Formula & Space group & Case & Theory & Remark & Result \\
\hline
ZrZn$_3$(0001) slab & P6$_3$/mmc & 4.3 Å film & MS-B86bl & doubtful: it includes the strain energy of another functional's geometry & surface energy per unit area 1.37 J/m^2 \\
Ca$_3$PtGa$_3$Sn$_2$ & P31m & neutral Sn-on-Ga antisite defect (SnGa), 27-atom cell & DFT-HSE06 & - & DOS within ~0.4 eV of E$_F$ 0.221 states/eV per atom \\
Ca$_2$La$_3$Sn$_3$ & P6$_3$/mcm & neutral missing La atom (VLa), 32-atom cell & r2SCAN+rVV10 & - & DOS within ~0.4 eV of E$_F$ 0.389 states/eV per atom \\
Ti$_2$MoCo$_6$Ni$_3$ & R3m & - & vdW-DF-cx & - & DOS within ~0.4 eV of E$_F$ 0.979 states/eV per atom \\